Relaxed structures from a DFT study of the aqueous cleavage of the Ge-O bond of Ge(OH)2F-OSiH3 (a cluster model of SiGe's oxide) by H3PO4; 3 further explicit waters

They can include metastable forms and fragments. Learned potentials proposed many of the starting structures.

The products' complex (1 F, 1 Ge, 14 H, 10 O, 1 P and 1 Si atoms, singlet), relaxed in B3LYP-D4 in a continuum of water:
28
pbc="F F F"
O 0.245 0.263 2.2
Ge -0.71 -0.955 0.936
O 0.306 -2.309 1.506
F -1.668 -2.103 -0.124
O -2.066 2.602 0.889
Si -1.08 3.142 -0.327
O 1.815 -1.979 -0.828
P 1.369 -0.534 -1.31
O 0.911 -0.713 -2.791
O 0.096 -0.158 -0.474
O 2.445 0.481 -1.199
O -2.178 -0.131 1.514
O -1.192 -2.208 -2.851
O 2.504 1.18 1.456
H -0.283 1.019 2.509
H 0.819 -2.075 2.298
H -1.357 2.443 -1.606
H -1.384 4.585 -0.471
H 0.354 2.975 0.013
H 1.492 -2.262 0.063
H 0.097 -1.327 -2.89
H 3.241 0.718 1.886
H 2.592 0.98 0.491
H -2.976 -0.529 1.127
H -1.003 -3.125 -3.107
H 1.169 0.626 1.902
H -2.129 1.642 1.088
H -1.428 -2.249 -1.899

An intermediate (1 F, 1 Ge, 14 H, 10 O, 1 P and 1 Si atoms, singlet), relaxed in B3LYP-D4 in a continuum of water:
28
pbc="F F F"
O 2.108 -1.642 -0.701
Ge 1.277 -0.054 -0.775
O 1.924 1.418 0.017
F 2.099 0.362 -2.378
O -0.348 0.041 -1.557
Si -0.736 0.479 -3.12
O 0.46 -0.473 0.922
P -0.878 -1 1.427
O -1.971 -0.692 0.342
O -1.313 -0.359 2.754
O -0.822 -2.516 1.721
O 0.727 -3.787 0.202
O -1.71 2.093 2.743
O -0.054 3.134 0.929
H 2.659 -1.772 -1.49
H 2.479 1.913 -0.608
H -2.216 0.435 -3.172
H -0.176 -0.48 -4.099
H -0.266 1.85 -3.418
H 0.395 3.929 1.255
H -0.188 -3.08 1.103
H -1.501 0.69 2.744
H 1.328 -4.366 0.697
H 1.295 -3.058 -0.162
H -1.095 2.496 2.064
H -2.609 2.295 2.439
H 0.668 2.531 0.634
H -1.535 -0.39 -0.513
